Relaxed structures from a DFT study of interstitial Cu at the Ga core of the Frank partial of vacancy type in GaAs (F-43m)

They can include metastable forms and reference structures, such as a clean host or a free molecule. Learned potentials proposed many of the starting structures, and made any amorphous part.

The defect in the dipole's cell (As308CuGa308, net moment 1 μB), relaxed in r2SCAN:
617
Lattice="21.3215 -21.2769 -1.8854 20.0624 21.2769 1.9412 0 0 16.0337" pbc="T T T"
As 23.973 -11.868 0.049
Ga 26.292 -11.031 0.028
As 26.297 -8.57 0.032
Ga 28.548 -7.608 0.006
As 33.079 -7.464 0.037
Ga 7.864 -6.641 0.043
As 28.539 -5.193 0.012
Ga 24.01 -4.533 0.039
As 7.913 -4.172 0.031
Ga 30.605 -3.899 0.015
Ga 10.276 -3.619 -0.033
Ga 3.357 -2.956 0.03
As 24.062 -2.101 0.029
Ga 26.331 -1.244 0.002
As 3.499 -0.471 0.042
As 37.726 -0.354 0.048
As 19.112 -18.339 0.091
Ga 21.498 -17.575 0.093
As 21.587 -15.112 0.072
Ga 23.944 -14.332 0.06
Ga 16.948 -14.099 0.076
As 17.002 -11.635 0.07
Ga 19.349 -10.947 0.064
Ga 12.428 -10.404 0.077
As 19.38 -8.498 0.062
As 12.444 -7.95 0.088
Ga 21.703 -7.752 0.052
Ga 14.812 -7.391 0.058
Ga 35.282 -6.27 0.052
As 21.711 -5.308 0.053
As 14.844 -4.961 0.06
Ga 17.189 -4.329 0.066
As 35.299 -3.74 0.05
Ga 37.653 -2.851 0.056
As 17.229 -1.911 0.09
Ga 19.539 -1.172 0.07
Ga 12.693 -0.597 0.093
Ga 14.949 2.114 0.215
As 12.594 1.734 0.869
Ga 9.474 7.567 1.789
As 7.36 6.184 1.938
As 14.093 7.649 1.924
As 9.535 10.025 1.876
As 16.309 11.023 1.949
Ga 11.689 11.324 1.917
Ga 27.461 -14.287 2.035
As 27.475 -11.783 2.04
Ga 29.689 -10.624 2.015
As 29.765 -8.158 2.031
Ga 25.158 -7.751 2.04
Ga 31.897 -6.79 2.041
As 25.167 -5.294 2.042
Ga 27.449 -4.399 2.026
As 31.904 -4.267 2.038
As 4.506 -3.836 2.032
Ga 6.894 -3.167 2.035
Ga 34.074 -2.951 2.047
As 27.598 -1.941 2.032
Ga 22.971 -1.246 2.047
As 7.171 -0.654 2.024
Cu 29.549 -0.606 2.028
As 34.107 -0.319 2.04
Ga 4.814 0.318 2.021
Ga 31.957 0.995 2.031
As 22.98 1.181 2.044
Ga 25.292 1.946 2.033
As 4.969 2.82 2.009
As 32.156 3.482 2.02
Ga 7.376 3.608 2.017
Ga 34.547 4.035 2.023
As 25.294 4.355 2.023
As 18.533 4.523 2.043
Ga 27.636 4.926 2.02
Ga 20.819 5.305 2.026
As 34.652 6.52 2.012
As 27.721 7.359 2.004
As 20.842 7.744 1.993
Ga 30.098 7.865 2.007
Ga 23.156 8.48 1.996
Ga 16.336 8.581 1.963
As 30.122 10.32 1.998
As 23.186 10.923 1.982
Ga 25.526 11.603 1.988
Ga 18.613 11.865 1.964
As 25.562 14.051 1.977
As 18.641 14.321 1.955
Ga 20.98 15.104 1.966
As 21.05 17.564 1.958
As 22.683 -18.405 2.102
Ga 17.946 -17.485 2.093
As 25.12 -15.145 2.067
As 18.066 -15.007 2.08
Ga 20.429 -14.272 2.077
As 20.484 -11.809 2.067
As 13.546 -11.336 2.07
Ga 22.821 -11.037 2.056
Ga 15.899 -10.716 2.073
As 22.848 -8.578 2.053
As 15.922 -8.267 2.073
As 8.957 -7.569 2.054
Ga 18.269 -7.622 2.067
Ga 11.306 -6.966 2.063
As 18.293 -5.187 2.07
As 11.321 -4.483 2.068
Ga 20.607 -4.453 2.059
Ga 13.729 -4.116 2.066
As 20.669 -2.017 2.061
As 13.694 -1.722 2.073
Ga 16.068 -1.077 2.08
Ga 38.963 0.458 2.051
As 16.25 1.314 2.091
Ga 18.516 2.094 2.061
Ga 13.991 5.256 2.127
As 11.567 4.743 2.534
As 12.74 1.496 3.385
As 10.85 6.881 3.665
Ga 12.899 8.271 3.906
As 12.898 10.703 3.924
As 15.156 14.245 3.944
As 17.514 17.598 3.948
As 19.976 20.877 3.948
Ga 26.28 -11.031 4.045
As 26.289 -8.568 4.048
As 12.447 -7.939 4.044
Ga 28.525 -7.575 4.029
As 33.085 -7.477 4.039
As 28.526 -5.17 4.047
As 35.3 -3.741 4.048
Ga 3.357 -2.959 4.029
As 3.504 -0.475 4
Ga 1.168 0.399 3.996
Ga 35.382 0.523 4.041
Ga 21.852 2.021 4.049
Ga 15.035 2.11 4.026
As 8.553 2.613 4.045
As 35.624 3.053 4.032
Ga 3.751 3.654 3.995
As 28.727 4.113 4.043
As 21.908 4.455 4.037
Ga 31.112 4.481 4.037
Ga 24.215 5.191 4.043
Ga 17.427 5.345 4.046
As 31.209 6.937 4.016
Ga 33.573 7.481 4.019
As 24.268 7.621 4.001
As 17.437 7.778 3.987
Ga 26.607 8.274 3.988
Ga 19.732 8.586 3.998
As 26.64 10.708 3.986
As 19.748 11.034 3.975
Ga 29.013 11.25 3.999
Ga 15.135 11.767 3.953
Ga 22.074 11.797 3.983
As 22.121 14.253 3.973
Ga 24.474 14.968 3.983
Ga 17.472 15.128 3.956
Ga 19.88 18.4 3.957
As 19.112 -18.34 4.102
Ga 21.499 -17.579 4.106
As 21.584 -15.115 4.085
Ga 23.941 -14.336 4.074
Ga 16.948 -14.102 4.082
As 23.966 -11.871 4.063
As 17.003 -11.638 4.074
Ga 19.35 -10.947 4.072
Ga 12.435 -10.392 4.059
As 19.382 -8.498 4.069
Ga 21.705 -7.753 4.06
Ga 14.811 -7.371 4.083
Ga 7.857 -6.638 4.059
Ga 35.284 -6.272 4.057
As 21.714 -5.31 4.059
As 14.835 -4.935 4.093
Ga 24.014 -4.534 4.051
Ga 17.185 -4.326 4.075
As 7.899 -4.166 4.063
Ga 30.604 -3.894 4.058
Ga 37.653 -2.85 4.062
As 24.062 -2.103 4.063
As 17.229 -1.907 4.063
Ga 26.332 -1.252 4.07
Ga 19.538 -1.166 4.052
Ga 12.699 -0.789 4.133
As 37.724 -0.353 4.053
Ga 8.244 0.112 4.148
As 30.538 0.529 4.053
As 26.38 1.135 4.053
As 19.554 1.265 4.09
As 15.167 4.502 4.088
Ga 10.266 -3.644 4.174
Ga 11.027 3.092 4.25
Ga 29.63 -1.721 4.364
As 10.345 -1.226 4.814
Ga 28.581 1.831 4.82
Ga 9.559 7.327 5.787
As 9.6 9.876 5.833
As 7.348 6.148 5.902
As 13.995 7.52 5.94
Ga 11.69 11.303 5.922
Ga 27.495 -14.308 6.048
As 27.489 -11.8 6.037
Ga 29.718 -10.669 5.958
As 29.778 -8.192 6.007
Ga 31.908 -6.815 6.044
As 4.471 -3.85 6.041
As 34.152 -0.346 6.046
Ga 4.666 0.339 6.03
Ga 25.214 1.914 6.045
As 4.952 2.822 5.999
As 32.161 3.428 6.027
Ga 7.375 3.601 6.017
Ga 34.537 4.03 6.035
As 25.335 4.342 6.029
Ga 27.664 5.06 6.028
Ga 20.803 5.294 6.042
As 34.652 6.516 6.026
As 27.707 7.456 6.013
As 20.854 7.735 5.998
Ga 30.102 7.884 6.015
Ga 16.248 8.513 5.982
Ga 23.166 8.481 6.003
As 30.13 10.336 6.006
As 23.187 10.922 5.989
As 16.285 10.977 5.963
Ga 25.531 11.584 5.996
Ga 18.592 11.843 5.976
As 25.562 14.037 5.99
As 18.631 14.306 5.964
Ga 20.972 15.096 5.973
As 21.048 17.559 5.963
As 22.693 -18.404 6.114
Ga 17.941 -17.485 6.102
As 25.138 -15.146 6.075
As 18.063 -15.006 6.09
Ga 20.423 -14.272 6.086
As 20.48 -11.809 6.077
As 13.536 -11.315 6.077
Ga 22.816 -11.037 6.067
Ga 15.898 -10.729 6.078
As 22.844 -8.579 6.064
As 15.923 -8.285 6.075
Ga 25.153 -7.751 6.054
As 8.972 -7.575 6.061
Ga 18.267 -7.628 6.074
Ga 11.356 -7.093 6.076
As 25.156 -5.298 6.057
As 18.288 -5.194 6.075
As 11.407 -4.666 6.082
Ga 20.602 -4.461 6.064
Ga 27.42 -4.376 6.058
As 31.935 -4.31 6.059
Ga 13.742 -4.013 6.099
Ga 6.836 -3.167 6.063
Ga 34.092 -2.972 6.056
As 20.628 -2.026 6.066
As 27.709 -1.938 6.078
As 13.845 -1.569 6.14
Ga 22.927 -1.252 6.056
Ga 16.192 -1.034 6.085
As 6.922 -0.638 6.083
Ga 38.97 0.456 6.061
Ga 31.995 0.902 6.091
As 22.932 1.174 6.053
As 16.05 1.367 6.132
Ga 18.381 2.109 6.079
As 18.503 4.535 6.07
Ga 13.895 5.072 6.074
As 12.105 3.431 6.384
As 10.376 -1.189 7.341
Ga 28.615 1.814 7.295
As 10.704 6.863 7.843
Ga 12.83 8.198 7.936
As 12.877 10.66 7.934
Ga 26.291 -11.032 8.046
Ga 28.545 -7.605 8.026
As 28.544 -5.196 8.041
As 7.914 -4.171 8.049
Ga 30.596 -3.859 8.044
Ga 10.277 -3.618 7.984
Ga 3.357 -2.956 8.047
Ga 8.329 0.209 7.964
Ga 1.165 0.4 8.035
As 30.549 0.495 8.041
As 26.389 1.152 8.038
As 8.584 2.822 8.044
As 35.622 3.048 8.039
Ga 3.771 3.655 8.005
As 28.732 4.117 8.012
As 21.916 4.454 8.041
Ga 31.12 4.484 8.022
Ga 24.22 5.193 8.016
As 31.209 6.941 8.016
Ga 33.57 7.498 8.024
As 24.266 7.623 8.013
As 17.446 7.778 7.982
Ga 26.606 8.272 8.033
Ga 19.739 8.584 7.992
As 26.637 10.705 8.012
As 19.749 11.031 7.981
Ga 29.008 11.247 8.01
Ga 15.112 11.754 7.957
Ga 22.073 11.792 7.99
As 15.148 14.241 7.953
As 22.112 14.246 7.98
Ga 24.461 14.957 7.987
Ga 17.468 15.127 7.964
As 17.514 17.6 7.956
Ga 19.885 18.403 7.965
As 20.001 20.881 7.956
As 19.109 -18.34 8.107
Ga 21.496 -17.576 8.11
As 21.585 -15.113 8.089
Ga 23.943 -14.333 8.077
Ga 16.949 -14.097 8.093
As 23.972 -11.87 8.067
As 17.003 -11.634 8.086
Ga 19.349 -10.946 8.081
Ga 12.428 -10.403 8.093
As 26.296 -8.573 8.051
As 19.379 -8.498 8.079
As 12.444 -7.95 8.105
Ga 21.701 -7.753 8.069
As 33.082 -7.47 8.057
Ga 14.812 -7.391 8.075
Ga 7.864 -6.641 8.06
Ga 35.28 -6.268 8.07
As 21.707 -5.309 8.069
As 14.844 -4.961 8.076
Ga 24.004 -4.532 8.061
Ga 17.188 -4.329 8.082
As 35.299 -3.739 8.071
Ga 37.652 -2.851 8.073
As 24.042 -2.099 8.057
As 17.226 -1.911 8.105
Ga 29.529 -1.702 8.108
Ga 19.535 -1.172 8.084
Ga 26.31 -1.232 8.083
Ga 12.694 -0.596 8.109
As 3.499 -0.471 8.059
As 37.721 -0.353 8.065
Ga 35.373 0.516 8.067
As 19.558 1.259 8.053
Ga 21.853 2.021 8.057
As 15.108 4.517 8.117
Ga 17.383 5.348 8.079
Ga 14.95 2.114 8.232
Ga 10.724 4.358 8.156
As 12.595 1.735 8.884
Ga 9.473 7.567 9.804
As 14.093 7.65 9.939
As 9.535 10.025 9.893
Ga 11.691 11.321 9.932
Ga 29.69 -10.623 10.032
As 29.765 -8.161 10.048
Ga 27.426 -4.385 10.042
As 4.506 -3.836 10.049
As 27.719 -1.948 10.045
As 7.17 -0.654 10.041
Ga 4.814 0.318 10.038
Ga 31.893 1.008 10.047
Ga 25.288 1.958 10.049
As 4.969 2.82 10.026
As 32.163 3.485 10.038
Ga 7.376 3.608 10.033
Ga 34.547 4.039 10.04
As 25.295 4.364 10.04
Ga 27.641 4.925 10.036
Ga 20.819 5.306 10.043
As 7.36 6.185 9.955
As 34.654 6.523 10.029
As 27.722 7.358 10.021
As 20.842 7.744 10.01
Ga 30.1 7.864 10.024
Ga 23.156 8.481 10.013
Ga 16.336 8.581 9.98
As 30.123 10.32 10.015
As 23.186 10.924 9.999
As 16.309 11.023 9.966
Ga 25.526 11.604 10.005
Ga 18.613 11.865 9.981
As 25.562 14.051 9.994
As 18.64 14.321 9.972
Ga 20.98 15.104 9.983
As 21.049 17.564 9.975
As 22.682 -18.405 10.118
Ga 17.943 -17.486 10.11
As 25.12 -15.145 10.083
As 18.065 -15.008 10.097
Ga 20.427 -14.273 10.094
Ga 27.461 -14.287 10.052
As 20.482 -11.81 10.084
As 27.476 -11.784 10.057
As 13.546 -11.335 10.087
Ga 22.819 -11.04 10.073
Ga 15.899 -10.716 10.09
As 22.845 -8.582 10.07
As 15.921 -8.267 10.09
Ga 25.154 -7.754 10.057
As 8.957 -7.569 10.071
Ga 18.268 -7.623 10.084
Ga 11.306 -6.965 10.08
Ga 31.899 -6.793 10.059
As 25.158 -5.301 10.059
As 18.29 -5.187 10.087
As 11.322 -4.483 10.085
Ga 20.604 -4.456 10.076
As 31.913 -4.287 10.055
Ga 13.73 -4.116 10.082
Ga 6.894 -3.167 10.052
Ga 34.065 -2.944 10.064
As 20.654 -2.019 10.079
As 13.694 -1.722 10.09
Ga 22.946 -1.241 10.065
Ga 16.068 -1.077 10.097
As 34.075 -0.305 10.057
Ga 38.959 0.458 10.068
As 22.977 1.185 10.061
As 16.249 1.314 10.108
Ga 18.514 2.094 10.078
As 18.532 4.523 10.06
Ga 13.991 5.256 10.143
As 11.567 4.744 10.55
As 12.74 1.496 11.4
As 10.849 6.881 11.681
Ga 12.9 8.27 11.923
As 12.898 10.7 11.941
Ga 28.521 -7.573 12.043
Ga 3.357 -2.959 12.045
Ga 29.526 -1.7 11.988
Ga 26.315 -1.239 12.018
As 3.503 -0.475 12.017
Ga 1.167 0.399 12.012
Ga 35.372 0.519 12.048
Ga 15.035 2.11 12.044
As 35.622 3.051 12.047
Ga 3.751 3.654 12.012
As 31.209 6.939 12.034
Ga 33.574 7.483 12.035
As 24.268 7.624 12.018
As 17.437 7.778 12.004
Ga 26.608 8.275 12.003
Ga 19.732 8.587 12.015
As 26.64 10.708 12.003
As 19.748 11.035 11.993
Ga 29.014 11.249 12.016
Ga 15.134 11.767 11.969
Ga 22.074 11.797 12
As 15.156 14.245 11.96
As 22.121 14.253 11.99
Ga 24.474 14.968 12
Ga 17.472 15.128 11.973
As 17.513 17.598 11.965
Ga 19.879 18.4 11.974
As 19.974 20.878 11.965
As 19.111 -18.34 12.118
Ga 21.498 -17.579 12.123
As 21.584 -15.116 12.101
Ga 23.94 -14.337 12.091
Ga 16.948 -14.103 12.098
As 23.965 -11.872 12.08
As 17.002 -11.639 12.091
Ga 26.279 -11.032 12.061
Ga 19.349 -10.948 12.089
Ga 12.435 -10.392 12.076
As 26.287 -8.571 12.062
As 19.38 -8.5 12.086
As 12.446 -7.939 12.061
Ga 21.703 -7.755 12.076
As 33.088 -7.485 12.053
Ga 14.811 -7.372 12.101
Ga 7.857 -6.638 12.075
Ga 35.283 -6.27 12.073
As 21.71 -5.311 12.077
As 28.53 -5.174 12.052
As 14.835 -4.936 12.11
Ga 24.007 -4.535 12.063
Ga 17.185 -4.326 12.093
As 7.899 -4.166 12.079
Ga 30.593 -3.856 12.063
As 35.299 -3.74 12.062
Ga 37.651 -2.85 12.079
As 24.045 -2.102 12.07
As 17.226 -1.908 12.083
Ga 19.534 -1.165 12.073
As 37.719 -0.352 12.07
As 30.55 0.494 12.053
As 26.389 1.145 12.058
As 19.551 1.265 12.108
Ga 21.849 2.023 12.065
As 8.553 2.614 12.062
As 28.733 4.112 12.059
As 15.167 4.503 12.104
As 21.907 4.456 12.053
Ga 31.119 4.482 12.05
Ga 24.214 5.195 12.059
Ga 17.427 5.346 12.063
Ga 10.267 -3.644 12.192
Ga 12.7 -0.788 12.151
Ga 8.244 0.112 12.164
Ga 11.027 3.091 12.266
As 10.346 -1.226 12.832
Ga 28.614 1.813 12.793
Ga 9.56 7.325 13.805
As 9.6 9.874 13.85
As 7.348 6.148 13.918
Ga 11.692 11.298 13.941
Ga 29.719 -10.669 13.975
As 29.777 -8.193 14.019
As 31.935 -4.31 14.048
As 27.709 -1.938 14.033
Ga 4.666 0.339 14.046
Ga 31.994 0.902 14.006
As 4.952 2.822 14.015
As 32.16 3.429 14.05
Ga 7.375 3.6 14.034
As 25.335 4.342 14.044
Ga 27.664 5.06 14.039
As 34.652 6.515 14.042
As 13.994 7.521 13.958
As 27.707 7.456 14.028
As 20.854 7.735 14.016
Ga 30.102 7.884 14.031
Ga 16.248 8.514 13.999
Ga 23.166 8.481 14.021
As 30.13 10.336 14.024
As 23.187 10.922 14.007
As 16.284 10.977 13.98
Ga 25.531 11.584 14.013
Ga 18.592 11.843 13.993
As 25.562 14.037 14.007
As 18.63 14.306 13.981
Ga 20.972 15.096 13.989
As 21.047 17.559 13.979
As 22.694 -18.403 14.131
Ga 17.943 -17.485 14.119
As 25.138 -15.146 14.092
As 18.063 -15.006 14.106
Ga 20.424 -14.272 14.103
Ga 27.495 -14.308 14.065
As 20.48 -11.809 14.094
As 27.49 -11.801 14.053
As 13.536 -11.316 14.094
Ga 22.815 -11.037 14.084
Ga 15.897 -10.73 14.095
As 22.844 -8.579 14.081
As 15.923 -8.286 14.093
Ga 25.152 -7.751 14.067
As 8.971 -7.575 14.078
Ga 18.267 -7.628 14.091
Ga 11.356 -7.093 14.093
Ga 31.908 -6.816 14.051
As 25.156 -5.299 14.067
As 18.288 -5.194 14.094
As 11.407 -4.666 14.1
Ga 20.601 -4.461 14.083
Ga 27.42 -4.376 14.051
Ga 13.742 -4.013 14.117
As 4.47 -3.851 14.058
Ga 6.836 -3.168 14.08
Ga 34.091 -2.972 14.069
As 20.628 -2.026 14.085
Ga 22.928 -1.252 14.071
Ga 16.192 -1.034 14.105
As 6.921 -0.638 14.099
As 34.15 -0.345 14.069
Ga 38.97 0.456 14.074
As 22.932 1.174 14.065
Ga 25.214 1.913 14.05
Ga 18.381 2.109 14.097
Ga 34.537 4.03 14.05
As 18.503 4.535 14.087
Ga 13.896 5.074 14.091
Ga 20.802 5.294 14.059
As 13.845 -1.569 14.159
As 16.049 1.368 14.15
As 12.106 3.434 14.398
Ga 28.58 1.834 15.268
As 10.375 -1.189 15.358
Ga 29.636 -1.726 15.736
As 10.705 6.861 15.862
Ga 8.327 0.208 15.98
As 30.535 0.529 16.041
As 26.38 1.142 16.044
Ga 3.771 3.655 16.022
As 28.725 4.12 16.029
Ga 31.112 4.484 16.034
Ga 24.22 5.19 16.032
As 31.208 6.94 16.035
Ga 33.57 7.496 16.04
As 24.266 7.62 16.03
As 17.446 7.778 15.999
Ga 12.83 8.198 15.955
Ga 26.605 8.271 16.049
Ga 19.739 8.583 16.009
As 12.877 10.659 15.955
As 26.637 10.704 16.029
As 19.749 11.031 15.998
Ga 29.008 11.247 16.027
Ga 15.112 11.754 15.975
Ga 22.073 11.792 16.007
As 15.148 14.241 15.968
As 22.112 14.246 15.997
Ga 24.461 14.957 16.004
Ga 17.467 15.127 15.981
As 17.513 17.6 15.972
Ga 19.885 18.403 15.982
As 20 20.881 15.973
Ga 1.166 0.401 16.052
Ga 35.383 0.521 16.072
As 19.56 1.259 16.07
Ga 21.856 2.019 16.073
As 8.584 2.82 16.061
As 35.624 3.05 16.055
As 15.108 4.517 16.134
As 21.916 4.452 16.057
Ga 17.382 5.348 16.096
Ga 10.725 4.355 16.174
